DFT results

[r²SCAN+rVV10] a stack of MoS2, WS2 and WS2 (bottom to top) in AbA CaC BcB stacking, sites lettered from the bottom, anions in capitals, strained to a common lattice (remark: not checked against measurements): layer-projected weight of the conduction band minimum (CBM) on layer 2 from the bottom = 0.00 %, layer-projected weight of the conduction band minimum (CBM) on layer 3 from the bottom = 0.00 %
[rev-vdW-DF2 with spin-orbit coupling] three-layer WSe₂/MoSe₂/WSe₂ vdW heterostack with stacking order AbA-BcB-CaC (lowest layer first), stacking sequence read from the bottom up, capital letters denote anions, lattice-matched by strain (remark: not checked against measurements): layer-projected weight of the conduction band minimum (CBM) on layer 2 from the bottom = 57 %, layer-projected weight of the conduction band minimum (CBM) on layer 3 from the bottom = 14 %
[r²SCAN+rVV10] 3-layer MoSe₂ structure ordered AbA, CaC, AcA from bottom to top, site letters run upward through the stack, cations lowercase and anions uppercase (remark: not checked against measurements): layer-projected weight of the conduction band minimum (CBM) on layer 2 from the bottom = 52 %, layer-projected weight of the conduction band minimum (CBM) on layer 3 from the bottom = 31 %